Calculated properties

## intermetallic MnFeCoNi₅ (Pmm2)
DFT-PBEsol results
total magnetic moment per atom: 1.30 μB/atom

## intermetallic CoNiCu (P3m1), uniaxial strain ε = -0.8% along [112̄0]
DFT-PBE results
total magnetic moment per atom: 0.73 μB/atom